Computed values

Q: What does r²SCAN+rVV10 give for the reaction Se-Se + H2O → Se-OH + H-Se of one molecule with one Se-Se bond in amorphous As₂Se₃ network (at one 2.36 Å bond picked for a low product, with the attacked Se bonded to 1 Se and 1 As, and the leaving Se to 1 Se and 1 As at an angle of 108° to the bond, with the molecule beside it, before it reacts) (remark: a learned potential made the glass)?
A: The distance of the leaving Se from the Se under attack is 2.36 Å, the distance between the attacked Se and the O of the molecule is 4.18 Å, the distance between the O of the molecule and the transferred H is 0.97 Å and the separation between the departing selenium and the hydrogen being transferred is 5.54 Å.